At the PBEsol ΔSCF on r2SCAN+rVV10 geometries level, a Hf atom (bonded to 4 Cl, and to 2 O of the surface) of intact adsorbed HfCl4 on bare monoclinic-phase HfO2 (001) substrate (adsorbed at a surface density of 0.95 × 10¹⁴ per cm²) (remark: its lab check passed, but had no case like this; the surface is metastable, as it has a lower form; partly dissociated, with a bond stretched by over 18%; a bond of the surface opens; less sure for a transition metal in a compound) shows an E_B(Hf 4f7/2) − E_B(substrate Hf 4f7/2) of 0.26 eV.